formula, system, method, remark, result
polar orthorhombic (Pca21) Hf0.5Zr0.5O2 with Ti on 18.8% of the cation sites, "zero stress, single Hf13Zr13Ti6O64 SQS, homogeneous polarization switching via the tetragonal phase", DFT-PBEsol, not checked against measurements; the tetragonal structure is distorted, "energy barrier for polarization reversal 47.6 meV per formula unit; reaction energy of polarization switching, E_final − E_initial, without dopant rearrangement -1.5 meV per formula unit; switched charge density along c divided by two (Ps) 53.2 μC/cm2"
Pca2₁ Hf0.5Zr0.5O2, "(111) epitaxial film, biaxial strain of -1%, alloy modelled by one Hf16Zr16O64 SQS, spatially uniform switching by oxygen transit through the metal planes, via Pbcm", r2SCAN+rVV10, not checked against measurements, energy barrier for polarization reversal 143.1 meV per formula unit; switched charge density along c divided by two (Ps) 66.2 μC/cm2; out-of-plane spontaneous polarization 39.1 μC/cm2
"polar orthorhombic (Pca21) HfO2 with Al on 3.12% of the cation sites, Sc on 3.12% of the cation sites and compensating vacancies on 1.56% of the O sites", "stress-free, one quasi-random Hf30AlScO63 cell, uniform polarization reversal through the tetragonal structure", r2SCAN+rVV10, not checked against measurements, "energy barrier for polarization reversal 67.4 meV per formula unit; reaction energy of polarization switching, E_final − E_initial, without dopant rearrangement 19.0 meV per formula unit; switched charge density along c divided by two (Ps) 49.5 μC/cm2"
wurtzite GaN with Mg on 8.33% of the cation sites and Zr on 8.33% of the cation sites, "stress-free, one quasi-random Ga40Mg4Zr4N48 cell, lowest unconstrained path found for polarization reversal in 48 formula units", HSE06 on r2SCAN+rVV10 geometries, not checked against measurements, energy barrier for polarization reversal 93.4 meV per formula unit
"Gd,Nb-codoped polar orthorhombic ZrO2 (Pca2₁) with 3.12% Gd and 3.12% Nb on the cation sites", "zero stress, single Zr30GdNbO64 SQS, lowest-energy unconstrained switching path found, 32 f.u. reversed", DFT-PBEsol, not checked against measurements, energy barrier for polarization reversal 31.2 meV per formula unit
polar orthorhombic (Pca21) ZrO2 with Ce on 6.25% of the cation sites, "film orientation (111), biaxial strain +3%, one Zr30Ce2O64 SQS, switching path: uniform, via tetragonal", r2SCAN+rVV10, not checked against measurements; probably an upper bound; the tetragonal structure is distorted, energy barrier for polarization reversal 9.7 meV per formula unit
polar orthorhombic (Pca21) ZrO2 with Pb on 9.38% of the cation sites and compensating vacancies on 4.69% of the O sites, "zero stress, single Zr29Pb3O61 SQS, lowest-energy unconstrained switching path found, 32 f.u. reversed", DFT-PBEsol, not checked against measurements, energy barrier for polarization reversal 40.5 meV per formula unit
wz-Al0.83Sc0.17N with a cation-site La concentration of 12.5%, "zero stress, one Al34Sc8La6N48 SQS supercell, coherent switching path through the planar layered-hexagonal structure", HSE06 on r2SCAN+rVV10 geometries, not checked against measurements, energy barrier for polarization reversal 194.3 meV per formula unit
polar Pca2₁ phase of HfO2 with 3.12 cat.% V and N on 1.56% of anion sites, "no applied stress, Hf31VO63N quasirandom supercell (one configuration), homogeneous reversal via polar-spacer layer interchange", DFT-r2SCAN, not checked against measurements, "energy barrier for polarization reversal 53.2 meV per formula unit; reaction energy of polarization switching, E_final − E_initial, without dopant rearrangement 9.9 meV per formula unit; switched charge density along c divided by two (Ps) 48.9 μC/cm2"
"ZrO2 in the polar orthorhombic Pca2_1 structure with La replacing 6.25% and Ti replacing 3.12% of the cations, charge-balanced by vacancies on 1.56% of the O sites", "no applied stress, Zr29La2TiO63 quasirandom supercell (one configuration), homogeneous reversal via polar-spacer layer interchange", HSE06 on r2SCAN+rVV10 geometries, not checked against measurements, energy barrier for polarization reversal 21.7 meV per formula unit
polar orthorhombic (Pca21) HfO2 with La on 6.25% of the cation sites and Nb on 6.25% of the cation sites, "stress-free, one quasi-random Hf28La2Nb2O64 cell, lowest unconstrained path found for polarization reversal in 32 formula units", r2SCAN+rVV10, not checked against measurements, energy barrier for polarization reversal 43.5 meV per formula unit
polar orthorhombic (Pca21) Hf0.5Zr0.5O2 with Dy on 12.5% of the cation sites and compensating vacancies on 3.12% of the O sites, "σ = 0, Hf14Zr14Dy4O62 SQS (one configuration), homogeneous P reversal through Pbcm, O anions traversing the metal planes", DFT-PBEsol, not checked against measurements, "energy barrier for polarization reversal 163.2 meV per formula unit; reaction energy of polarization switching, E_final − E_initial, without dopant rearrangement 21.9 meV per formula unit; switched charge density along c divided by two (Ps) 70.1 μC/cm2"
polar orthorhombic (Pca21) ZrO2 with Y on 6.25% of the cation sites and compensating vacancies on 1.56% of the O sites, "film orientation (111), -2% biaxial strain, single quasi-random Zr30Y2O63 supercell, lowest unconstrained path located for switching 32 formula units", HSE06 on r2SCAN+rVV10 geometries, not checked against measurements, energy barrier for polarization reversal 22.1 meV per formula unit
"Lu,Ta-codoped polar orthorhombic HfO2 (Pca2₁) with 12.5% Lu and 12.5% Ta on the cation sites", "σ = 0, Hf24Lu4Ta4O64 SQS (one configuration), homogeneous P reversal through Pbcm, O anions traversing the metal planes", DFT-r2SCAN, not checked against measurements, "energy barrier for polarization reversal 169.0 meV per formula unit; reaction energy of polarization switching, E_final − E_initial, without dopant rearrangement 0.0 meV per formula unit; switched charge density along c divided by two (Ps) 69.2 μC/cm2"
polar orthorhombic (Pca21) ZrO2 with Ba on 3.12% of the cation sites and compensating vacancies on 1.56% of the O sites, "(001) film at -2% biaxial strain, one quasi-random Zr31BaO63 cell, uniform polarization reversal with the polar and spacer layers swapping roles", DFT-PBEsol, not checked against measurements, "energy barrier for polarization reversal 59.9 meV per formula unit; reaction energy of polarization switching, E_final − E_initial, without dopant rearrangement 35.2 meV per formula unit; switched charge density along c divided by two (Ps) 55.6 μC/cm2"
polar orthorhombic (Pca21) Hf0.5Zr0.5O2 with Al on 6.25% of the cation sites and compensating vacancies on 1.56% of the O sites, "(111) epitaxial film, biaxial strain of +2%, alloy modelled by one Hf15Zr15Al2O63 SQS, spatially uniform switching by oxygen transit through the metal planes, via Pbcm", HSE06 on r2SCAN+rVV10 geometries, not checked against measurements, energy barrier for polarization reversal 180.3 meV per formula unit